Calculated properties

Compound, Case, Theory, Remark, Result
clean α-Al₂O₃(0001), "C atom (in C2H3O2; bonded to 2 O and C) of reacted acetic acid (split into C2H3O2 (on Al) and H (on O)), surface coverage 0.73 nm⁻²", r²SCAN+rVV10, other products may be lower, min. C-O bond distance 1.24 Å; max. C-O bond distance 1.30 Å; bond length d(C-C) 1.50 Å; z coordinate relative to the highest non-hydrogen atom of the slab without adsorbate 2.9 Å
bare TiN(100), "C atom (bonded to 2 O and C, and to N of the surface) of intact adsorbed tBuCOOH, coverage 0.86 per nm²", r²SCAN+rVV10, "at best metastable, as a reacted form is lower", min. C-O bond distance 1.34 Å; max. C-O bond distance 1.56 Å; bond length d(C-C) 1.55 Å; d(C–N_surf) 1.48 Å; z coordinate relative to the highest non-hydrogen atom of the slab without adsorbate 1.8 Å